First-principles data

When a surface Hf atom (bonded to 6 O, and to Cl of the adsorbate; 1.4 Å below the adsorbate-free surface's top heavy atom; Hf-O 2.10 to 2.19 Å, Hf-adsorbate Cl 2.67 Å) beside the adsorbed product of the step SiCl3* → SiCl2* + Cl* (earlier: Si2Cl6 dissociates at its bond to SiCl3; SiCl3 = trichlorosilyl) on clean m-HfO2(-111) (surface coverage 0.76 nm⁻²) is calculated with r2SCAN ΔSCF on r2SCAN+rVV10 geometries (remark: its lab check passed, but had no case like this; the product may have lower forms; less sure for a transition metal in a compound), the Hf 4f7/2 chemical shift referenced to the substrate's own Hf 4f7/2 line is 0.47 eV, the initial-state term of ΔE_B(Hf 4f7/2) relative to the substrate line is 0.51 eV and the final-state (screening) contribution to the Hf 4f7/2 binding energy shift from the substrate line is -0.04 eV.